* hydroxylated monoclinic HfO2(-111), with 2.3 terminal OH and 2.3 bridging OH per nm², F atom (bonded to Si) of intact adsorbed SiF2, coverage 0.76 per nm²: HSE06 ΔSCF on r2SCAN+rVV10 geometries (remark: its lab check passed, but had no case like this) F 1s core ionization energy (relative to the vacuum level of the surface with no adsorbate, calibrated using one experimental peak) 691.05 eV